First-principles data

CaPt2ZnGe (#129) | r²SCAN+D3(BJ) | formation energy per atom -0.83 eV/atom
CsIF6 (#148) | PET-MAD-S 1.6 (machine-learned potential) | V/N 18.8 Å³ per atom
Ba2SnO2Se2 (#11) | WC (remark: doubtful: it includes the strain energy of another functional's geometry) | formation energy per atom -1.84 eV/atom
BaAgCuSe2 (#67) | r²SCAN+D3(BJ) (remark: doubtful: it includes the strain energy of another functional's geometry) | formation energy per atom -0.99 eV/atom